Computed values

transition-state theory on optB88-vdW//r²SCAN+rVV10 gives the reaction O-H* + RuCp2 → O-Ru(C5H5)* + CpH (RuCp2 = bis(cyclopentadienyl)ruthenium) on SiO2(101) (α-cristobalite, 4.9 single SiOH/nm²) (1.63 nm² cell, gas at 10 Pa) (remark: not checked against measurements) a −kB d ln k_des/d(1/T) of the gaseous product at 250 °C of 1.67 eV and a decadic logarithm of the rate constant for release of the gaseous product from the surface in s⁻¹ at 250 °C of 2.6.

transition-state theory on rev-vdW-DF2//r²SCAN+rVV10 gives the reaction F* + Hf(NEtMe)4 → NEtMe* + HfF(NEtMe)3 (Hf(NEtMe)4 = tetrakis(ethylmethylamido)hafnium) on non-crystalline HfO2 with an areal fluorine density of 6.7 atoms nm⁻² (1.19 nm² cell, gas at 10 Pa) (remark: not checked against measurements; one patch of a glass that a learned potential made; the slab has a lower form) a −kB d ln k_des/d(1/T) of the gaseous product at 250 °C of 1.46 eV and a decadic logarithm of the rate constant for release of the gaseous product from the surface in s⁻¹ at 250 °C of 8.3.

transition-state theory on rev-vdW-DF2//r²SCAN+rVV10 predicts that the reaction NH2* + HexSH → C6H13S* + NH3 (HexSH = hexanethiol) on amorphous Si3N4 with 4.3 NH2 and 4.3 NH per nm² (1.16 nm² cell, gas at 10 Pa) (remark: not checked against measurements; its edge-sharing tetrahedra may be unusually reactive; one patch of a glass that a learned potential made; the slab has a lower form) has a −kB d ln k_des/d(1/T) of the gaseous product at 250 °C of 0.41 eV and a decadic logarithm of the rate constant for release of the gaseous product from the surface in s⁻¹ at 250 °C of 11.0.

transition-state theory on rev-vdW-DF2//r²SCAN+rVV10 predicts that the reaction O-H* + CoCp(CO)2 → O-Co(CO)2* + CpH (CoCp(CO)2 = dicarbonyl(cyclopentadienyl)cobalt) on TiN(111) surface with a full O monolayer at bulk-continuation N sites, one in three O present as O-H (0.93 nm² cell, gas at 10 Pa) (remark: not checked against measurements; a structure isn't fully relaxed) has a −kB d ln k_des/d(1/T) of the gaseous product at 250 °C of 0.80 eV and a decadic logarithm of the rate constant for release of the gaseous product from the surface in s⁻¹ at 250 °C of 10.1.